DFT results

Within r2SCAN+rVV10, the silver magnesium chloride Ag$_2$MgCl$_6$ (No. 14) is found to have a silver electric field gradient (V$_{zz}$) of -8.01 ×10²¹ V/m², a η$_Q$(Ag) of 0.11, a magnesium electric field gradient (V$_{zz}$) of 1.90 ×10²¹ V/m², a η$_Q$(Mg) of 0.15, a magnitude of the Mg quadrupole coupling constant of 9.16 MHz and a highest ν$_{NQR}$(Mg) of 2.74 MHz.